At the DFT (LDA) level, rhombohedral Ta3Sb2 (space group R-3m) (with the lattice vectors of Sc3Sb2) shows a density of states within about 0.2 eV of the Fermi energy of 0.734 states/eV per atom. At the r²SCAN+D3(BJ) level, trigonal HfSeTe (space group P-3m1) shows a lattice parameter a of 3.846 angstrom, a c lattice constant of 13.05 angstrom, a density of 7.651 g cm⁻³ and an average nearest-neighbour interatomic distance of 2.774 angstrom. According to DFT (r2SCAN), cubic BeO2 (space group Pa-3) (-1% isotropic strain within the (001) plane) has a static dielectric constant κ of 14.9. At the DFT (r2SCAN) level, tetragonal CoNi2Ga3 (space group P4/mmm) shows an E_f of -0.29 eV/atom. According to hybrid DFT (HSE06), trigonal Sc5AlN6 (space group P-3m1) has a calculated minimum direct band gap of 2.336 eV. According to PET-MAD-S 1.6 (machine-learned potential), orthorhombic ordered Cs0.5Rb0.5LiHgTe2 (space group Cmm2) has an average volume per atom of 36.1 Å3/atom. At the DFT (PBEsol) level, tetragonal Zr2ZnAl (space group P4/mmm) shows a frequency of the lowest Γ-point optical mode (negative values denote imaginary frequencies) of 125.2 cm⁻¹, an ab-plane electron-phonon resistivity at 300 K of 26.42 uOhm cm, a ρc (phonon-limited, 300 K) of 71.65 uOhm cm, a λep of 0.596 and an electronic mean free path at T = 300 K of 4.008 nm. At the DFT (LDA) level, rock-salt BaO (space group Fm-3m) shows a static dielectric constant κ of 62.5. Experiment gives it a static permittivity of 34 (298 K).